Calculated properties

| Formula | Case | Theory | Remark | Result |
|---|---|---|---|---|
| Mo growth on the Mo(110) surface by thermal ALD with HMoCp(CO)3/H2 cycles | doses: 10 Pa for 2 s then 100 Pa for 10 s, with 5 s purges | a mean-field microkinetic model on RPBE//rev-vdW-DF2 (worse than guessing on published processes) | this model missed its lab check; the model has no sink for the precursor's carbon, so any that stays limits growth; self-limited growth, with solid C favoured; the precursor alone deposits more if its residues can form a compound | net Mo growth per cycle (300 °C) 0.91 atoms/nm² |
| an adlayer of Al(CH3) on Pt(111) | 1.29 nm² cell | rev-vdW-DF2 | - | work function (0.8 per nm²) 5.50 eV; mean Bader charge per adsorbate (0.8 per nm²) 1.44 e; work function (3.1 per nm²) 4.80 eV; mean Bader charge per adsorbate (3.1 per nm²) 1.41 e; work function (4.7 per nm²) 4.56 eV; mean Bader charge per adsorbate (4.7 per nm²) 1.40 e |
| amorphous HfO2 capacitor with Ti3AlC(001) electrodes | Ti atom (bonded to 1 C at 2.06 Å, 1 O at 2.42 Å, 2 Al at 2.65 to 2.85 Å and 1 Hf at 2.84 Å; in the electrode's outer plane) in a stack | PBEsol ΔSCF on r²SCAN geometries | atoms' shifts narrowly missed their lab check; one small model of the interface; the stack's own moments are left out | core-level Ti 2p3/2 binding energy (from the Fermi level, calibrated to one measured line) 454.42 eV; core-level Ti 2p binding-energy shift (relative to the mean line inside the electrode) -0.20 eV; initial-state part of the Ti 2p shift (relative to the mean line inside the electrode) -0.12 eV; final-state (screening) part of the Ti 2p shift (relative to the mean line inside the electrode) -0.08 eV |
| germanium-doped SnO2 (P42/mnm) with [Ge_Sn] = 8.6×10²⁰ cm⁻³ (3.12% of that sublattice) | neutral dopants arranged periodically, fixed undoped r2SCAN cell, without spin-orbit interaction | r2SCAN meta-GGA | not checked against measurements | number of free carriers per dopant in the host's bands 0.00 |
| hydroxylated (0001) surface of α-quartz SiO2 (geminal silanols, 9.7 OH/nm²) | ordered monolayer of the silanetriol C12H25F3O3Si (O-H* + R-Si(OH)3 → O-Si(OH)2R* + H2O, R = 12,12,12-trifluorododecyl), surface density 4.87 molecules per nm², 1 in each cell | rev-vdW-DF2 | not checked against measurements; the silanes aren't cross-linked; includes a rearrangement of the surface | reaction energy per molecule (from the uncoated surface and the gas, negative if favourable) -1.34 eV; reaction energy per area (from the uncoated surface and the gas, negative if favourable) -6.5 eV/nm² |
| Langmuir–Hinshelwood step Co(CH2CHCH2)* + H* → Co* + CH3CHCH2* on Si-terminated CoSi2(111) | - | rev-vdW-DF2 | the saddle is only one stage's, and another may be higher; DFT didn't follow the whole path | Co-C distance in the transition state (breaking bond) 2.90 Å; C-H distance in the transition state (forming bond) 1.10 Å; magnitude of the transition state's imaginary frequency (rigid slab) 76 cm-1; net Bader charge on the adsorbate in the transition state -0.95 e; zero-point correction to the forward barrier 0.08 eV |
| amorphous indium-zinc oxide (1:3 In:Zn) | O atom (bonded to 4 Zn; 3.58 Å from the defect) at interstitial H (charge -1; as H on metal; nearest metals Zn at 1.7 Å, Zn at 1.7 Å, In at 2.6 Å, Zn at 2.8 Å and Zn at 3.0 Å) | LAK on r²SCAN geometries | such values missed their lab check; a learned potential made the glass; usually not the lowest form at this charge; includes a lasting rearrangement of the glass | quadrupole coupling C_Q of ¹⁷O 2.03 MHz |
| m-phase ZrO2 (P21/c) with a cerium content of 6.25% of all cations | zero pressure, one Zr30Ce2O64 SQS | r²SCAN+rVV10 | not checked against measurements | energy relative to the polar Pca21 phase -20.3 meV per formula unit |
| low-density amorphous InGaZnO4 (4.75 g/cm³) | O atom (neighbours Ga at 1.87 Å (which has 4 O), Ga at 2.03 Å (4 O), In at 2.21 Å (5 O), In at 2.28 Å (5 O); 2.63 Å from the defect) at interstitial H (charge -1; as H on metal; nearest metals Ga at 1.6 Å, In at 2.6 Å, Zn at 2.7 Å, In at 3.4 Å and Ga at 3.6 Å) | HSE06 on r²SCAN geometries | such values missed their lab check; a learned potential made the glass; usually not the lowest form at this charge | quadrupole coupling C_Q of ¹⁷O -2.77 MHz; field-gradient asymmetry η 0.17 |
| splitting of a free TiCl3(OSiH3) molecule into neutral TiCl2(OSiH3) and Cl fragments | - | PBE0-D3(BJ)//ωB97X-D3(BJ) | not checked against measurements | bond dissociation energy at 0 K 3.93 eV |
| I⁻ formation from gas-phase IrI2⁻ by neutral loss of IrI | - | ωB97M-V//ωB97X-D3(BJ) | not checked against measurements | dissociation energy at 0 K 3.05 eV |
| Si-C hydrolysis step in acidic wet etching of low-k OSG (modeled by the SiF3-CH3 cluster) with aqueous H3O⁺ | 1 further explicit water, etchant at 1 mol/L, associative path | LC-ωPBE-D3(BJ)/SMD//B3LYP-D4 | this method missed its lab check; the change with temperature is unreliable; with so few waters the separated reactants lie too high, so the etchant seems too reactive | log10 of the Eyring rate per bond in s⁻¹ (80 °C, 1 mol/L of etchant) -18.3; log10 of the Eyring rate per bond in s⁻¹ (160 °C, 1 mol/L of etchant) -14.0 |